{"formula": "monocation [Y(C₆H₄O₂)(H₂O)₇]⁺ in water solution", "case": "capped square antiprismatic, singlet, ligand bound by 2 phenolic O; ligand, in any protonation state: catecholate", "xc": "ωB97M-V/SMD//B3LYP-D4 with no outer waters", "HOMO energy level (E_HOMO) [eV]": -7.245, "E(LUMO) (may correspond to a diffuse state) [eV]": 0.435, "implicit solvation energy [kJ/mol]": -406.2, "dipole moment about the center of mass [D]": 21.03}
{"formula": "gaseous Cu(OiPr)", "xc": "PBE0-D3(BJ)", "total dipole moment [D]": 3.11, "E(HOMO) [eV]": -6.37, "calculated HOMO–LUMO gap [eV]": 3.84, "zero-point correction [kJ/mol]": 254.4, "absolute entropy at 298 K (standard state) [J/(mol K)]": 339, "strongest IR band position (harmonic) [cm^-1]": 1197}
{"formula": "Ru(0001) surface with a 1/4 ML p(2×2) oxygen adlayer in hcp hollow sites", "case": "surface Ru atom (bonded to 9 Ru, and to S of the adsorbate; 1.1 Å below the adsorbate-free surface's top heavy atom) beside intact adsorbed BuSH, θ = 0.99 nm⁻²", "xc": "r2SCAN on r2SCAN+rVV10 geometries", "atoms-in-molecules (AIM) charge on Ru in the ground state [e]": 0.04, "Bader charge of Ru with the core hole (hole charge included) [e]": -0.25}
{"formula": "amorphous Al₂O₃ with 7.2×10¹⁴ OH/cm²", "case": "dicarbonyl(methylcyclopentadienyl)(nitrosyl)molybdenum adsorbed on a full inhibitor layer of (dimethylamino)trimethylsilane (bound by SiMe3(NMe2) + H* → SiC3H9* + C2H7N; 2.7 per nm²), less one molecule per cell,, slab cell with a surface area of 1.11 nm²", "xc": "r2SCAN+rVV10", "remark": "one patch of a glass that a learned potential made; the slab has a lower form", "shortest distance from the molecule's O to the surface's Al [angstrom]": 2.09, "z(Mo, precursor) − z(top heavy atom, undisturbed layer) [angstrom]": -0.6, "Q_Bader(adsorbate) [e]": -0.03}
{"formula": "clean Si(001)-2×1 with a lateral cell of four dimers", "case": "reaction SiH3CH3(g) → SiH2CH3* + H* (dissociative adsorption) at the two atoms of one dimer (bare Si and bare Si), lateral cell area of 1.18 nm²", "xc": "transition-state theory on r2SCAN+rVV10", "remark": "this method missed its lab check on barriers", "log₁₀ of the first-order rate constant for reaction from the adsorbed state, in s⁻¹, at 800 °C": 10.9, "log₁₀ of the first-order rate constant for reaction from the adsorbed state, in s⁻¹, at 1000 °C": 11.1}
{"formula": "gaseous SiH3Br", "case": "name: bromosilane", "xc": "ωB97X-D3(BJ)", "Si(center)–H(ligand) distance [angstrom]": 1.477, "distance between Si and Br [angstrom]": 2.214, "Br–Si–H angle [degrees]": 108, "H–Si–H valence angle [degrees]": 111}
{"formula": "reaction AlCl3* → AlCl2* + Cl* on Al/Ni-terminated NiAl(110) precovered with 7.5 Cl per nm²", "case": "lateral cell area: 0.94 nm²", "xc": "r2SCAN+rVV10//rev-vdW-DF2", "remark": "the same calculation in rev-vdW-DF2 missed its lab check on clean surfaces' barriers; the layer rearranges into a higher form than its reference, and a lower one may exist; an adsorbed state may be short-lived; the barrier may be too high, as the path starts above the reactants' lowest state; the saddle has no imaginary mode on a rigid slab", "Ea from the adsorbed reactant [eV]": 0.84}
{"formula": "W(110) whose terrace holds 3.5 F atoms per nm²", "case": "etch step *WF2 + *F → WF3(g) (the W is an adatom, and takes F from the terrace), A = 1.13 nm² per surface cell", "xc": "rev-vdW-DF2//r2SCAN+rVV10", "remark": "not checked against measurements; a higher saddle may lie on the way; a lower path may exist; the open-shell product is less sure", "largest cumulative energy rise from any state to a later one on the reaction and desorption pathway [eV]": 5.50}
{"formula": "amorphous SiO₂ with 4.1×10¹⁴ OH/cm²", "case": "MoO2Cl2 adsorbed on a full inhibitor layer of CF3COOH (bound by CF3COOH + OH* → C2O2F3* + H2O; 3.4 per nm²), slab cell with a surface area of 1.45 nm²", "xc": "rev-vdW-DF2//r2SCAN+rVV10", "remark": "not checked against measurements; one patch of a glass that a learned potential made; the slab has a lower form", "energy change on adsorption of the intact molecule (negative if bound) [eV]": -0.34}
{"formula": "rearranged form of bare C54-TiSi2(001), after adsorbing 0.6 Cl per nm²", "case": "reaction HCl(g) → Cl(surface) + 1/2 H2(g), A = 1.57 nm² per surface cell", "xc": "r2SCAN+rVV10", "remark": "not checked against measurements; a rebuilt layer, which a real surface needn't reach", "mean reaction energy between zero coverage and this coverage [eV]": -1.96}
{"formula": "gaseous Co(tmeda)", "case": "name: (tetramethylethylenediamine)cobalt", "xc": "ωB97X-D3(BJ)", "remark": "a ground state's spin is unsure", "zero point energy (ZPE) [eV]": 6.165}
{"formula": "self-trapped holes (a peroxide at charge +2) in amorphous In-Ga-Zn oxide (In:Ga:Zn = 10:1:1)", "case": "on atoms within a few Å of an O site at the top of the valence band, originally bonded to Zn at 1.99 Å, In at 2.00 Å, In at 2.05 Å", "xc": "HSE06 (relaxed in HSE06)", "remark": "a learned potential made the glass; not checked against measurements, and a related check on crystals missed; one site in one model; includes a lasting rearrangement of the glass", "transition level (2+/0) below Ec [eV]": 1.29, "transition level (2+/0) above Ev [eV]": 0.89}